Calculated properties

HSE gives Inᵢ in IGZO (P2/m, no. 10) (ordered cations, ground-state configuration in each charge state) (remark: not checked against measurements) an Ω_rel for q = +3 with EF at the valence-band maximum of 32.1 Å^3, a relaxation volume in charge state +3 with the Fermi level at the conduction band minimum of 43.2 Å^3, a linear strain dependence of the formation energy under in-plane biaxial tension on (001), defect charge +3, Fermi level pinned at the valence band edge of 231 meV/% and a ∂E_form/∂ε for [100] uniaxial loading with free lateral relaxation, tensile strain positive, charge +3, Fermi energy at the VBM of 19 meV/%. DD-r2SCAN predicts that Tiᵢ in beta-silicon nitride (ground-state configuration in each charge state) (remark: not checked against measurements) has an Ω_rel for q = +2 with EF at the valence-band maximum of 2.9 Å^3 and a relaxation volume in charge state +2 with the Fermi level at the conduction band minimum of 7.4 Å^3. r²SCAN predicts that Al_Ca in Al₂Ca (Fd3̄m, no. 227) has a ΔV_rel, 96-site supercell of -9.8 Å^3 and a Bader charge of the Al antisite atom of -0.03 e. GGA-PBEsol gives interstitial Pd in HfO2 (Pca21) (in the lowest form on its migration path) (remark: a rival form or path lies close; not checked against measurements) an Ω_rel for q = +2 with EF at the valence-band maximum of 16.5 Å^3 and a relaxation volume in charge state +2 with the Fermi level at the conduction band minimum of 20.2 Å^3. r2SCAN (VASP) gives N on P's site at the coherent twin boundary on (111) in InP (F-43m) (a rotation twin, charge 0) a relaxation volume at a bulk-like site far from the fault plane of -24.9 Å^3. HSE gives Fᵢ in bixbyite indium oxide (Ia3̄, no. 206) (ground-state configuration in each charge state) (remark: the same atoms are lower as another defect; not checked against measurements) an Ω_rel for q = +1 with EF at the valence-band maximum of 9.7 Å^3 and a relaxation volume in charge state +1 with the Fermi level at the conduction band minimum of 15.6 Å^3. r²SCAN predicts that Bᵢ migration in cobalt aluminide (Pm3̄m, no. 221) (B surrounded by 4 Co and 2 Al at the rate-determining saddle point for three-dimensional diffusion) (remark: run without spin, though r2SCAN would give the crystal moments; rough, from a coarse k-mesh) has an Ω_rel of 13.1 Å^3. r²SCAN gives Y_Ni in nickel disilicide (Fm3̄m, no. 225) (remark: not checked against measurements) an Ω_rel of 23.4 Å^3, a rate of change of formation energy with (001) in-plane biaxial tensile strain of -145 meV/% and a strain coefficient of the formation energy for uniaxial stress along [100], tension positive of -43 meV/%. HSE predicts that the Nᵢ-Hᵢ associate in 4H-silicon carbide (P6₃mc, no. 186) (ground-state configuration in each charge state) (remark: not checked against measurements) has a relaxation volume in charge state 0 of 12.5 Å^3, a formation energy sensitivity to equibiaxial tensile strain in the (001) plane for the defect with charge 0, ∂E_form/∂ε of -373 meV/%, a strain sensitivity of the defect formation energy under [100] uniaxial tensile stress, signed minimum over orientations (q = 0) of -206 meV/% and a rate of change of the formation energy with uniaxial-stress tensile strain along [100], q = 0, highest value over orientations of -31 meV/%. HSE predicts that the V_La-Sn_La associate in hexagonal lanthanum oxide (ground-state configuration along the migration path) (remark: a rival form or path lies close; depends on the cell's size; not checked against measurements) has an Ω_rel for q = -2 with EF at the valence-band maximum of 1.9 Å^3 and a relaxation volume in charge state -2 with the Fermi level at the conduction band minimum of 0.2 Å^3. r²SCAN gives Hᵢ migration in iridium monosilicide (Pnma, no. 62) (H surrounded by 1 Ir and 2 Si at the rate-determining saddle point for three-dimensional diffusion) (remark: rough, from a coarse k-mesh) an Ω_rel of 3.0 Å^3. HSE gives Cdᵢ in silicon-I (ground-state configuration in each charge state) an Ω_rel for q = +2 with EF at the valence-band maximum of 19.5 Å^3, a relaxation volume in charge state +2 with the Fermi level at the conduction band minimum of 13.9 Å^3, a linear strain dependence of the formation energy under in-plane biaxial tension on (001), defect charge +2, Fermi level pinned at the valence band edge of -150 meV/% and a ∂E_form/∂ε for [110] uniaxial loading with free lateral relaxation, tensile strain positive, charge +2, Fermi energy at the VBM of -70 meV/%. r²SCAN gives As on Al's site in zinc-blende AlAs (F-43m) (in its lowest form at each charge) (remark: not checked against measurements) an Ω_rel for q = +2 with EF at the valence-band maximum of 3.1 Å^3, a relaxation volume in charge state +2 with the Fermi level at the conduction band minimum of -3.2 Å^3, a linear strain dependence of the formation energy under in-plane biaxial tension on (001), defect charge +2, Fermi level pinned at the valence band edge of -15 meV/% and a ∂E_form/∂ε for [110] uniaxial loading with free lateral relaxation, tensile strain positive, charge +2, Fermi energy at the VBM of -7 meV/%. DD-r2SCAN gives Ti on Al's site in wurtzite AlN (P63mc) (in its lowest form at each charge) (remark: not checked against measurements) a relaxation volume in charge state 0 of 5.0 Å^3, a formation energy sensitivity to equibiaxial tensile strain in the (001) plane for the defect with charge 0, ∂E_form/∂ε of -153 meV/%, a strain sensitivity of the defect formation energy under [100] uniaxial tensile stress, signed minimum over orientations (q = 0) of -61 meV/% and a rate of change of the formation energy with uniaxial-stress tensile strain along [100], q = 0, highest value over orientations of -43 meV/%. HSE predicts that Mgᵢ in diamond-cubic germanium (Fd3̄m, no. 227) (ground-state configuration along the migration path) (remark: the same calculation in r2SCAN missed its lab check) has an Ω_rel for q = +2 with EF at the valence-band maximum of 19.0 Å^3 and a relaxation volume in charge state +2 with the Fermi level at the conduction band minimum of 35.2 Å^3. r²SCAN predicts that interstitial S in wurtzite GaN (P63mc) (in the lowest form on its migration path) (remark: a rival form or path lies close; not checked against measurements) has a relaxation volume in charge state 0 of 20.5 Å^3.